DFT results

Calculations on RbW3 [Fm-3m] with PET-OMAD-S (machine-learned potential) (remark: doubtful: the cell and its end members may not have kept one structure) yield a mixing energy relative to Rb and W in the Im-3m structure of 1993 meV atom⁻¹.